Calculated properties

Hf₆Al₂O (hafnium aluminum oxide) in Fm-3m, no. 225, (1 1 1) facet
functional: r2SCAN meta-GGA
specific surface energy: 1.64 J/m²

Tl2Cu2ZrTiTe6 in C2/m, (100) surface
functional: DFT (PBEsol)
specific surface energy: 0.14 J/m²

Cs₃ScNb₂O₈ (cesium scandium niobium oxide) in P-3m1, no. 164, (01-12) facet
functional: r2SCAN meta-GGA
specific surface energy: 0.34 J/m²

Hf₆NiGaSb (hafnium nickel gallium antimonide) in P-6, no. 174, (21-30) facet, no spin
functional: r2SCAN meta-GGA
specific surface energy: 1.95 J/m²

Y₃P (yttrium phosphide) in P6₃/mmc, no. 194, (10-11) facet
functional: DFT (PBEsol)
specific surface energy: 1.05 J/m²

Ti₃MoN (titanium molybdenum nitride) in Pm-3m, no. 221, (1 0 0) facet
functional: r2SCAN meta-GGA
specific surface energy: 2.08 J/m²

Pt-In-Sn compound Pt₄InSn in Pmc2₁, no. 26, (0 1 0) facet
functional: r2SCAN meta-GGA
specific surface energy: 1.22 J/m²

Ta₃Re₃Co₂B (tantalum rhenium cobalt boride) in P-62m, no. 189, (11-21) facet
functional: r2SCAN meta-GGA
specific surface energy: 3.05 J/m²